First-principles data

- CuPt-ordered AsIn$_{2}$P: PBE+D3(BJ) computed E$_{g}$ (direct) 0.241 eV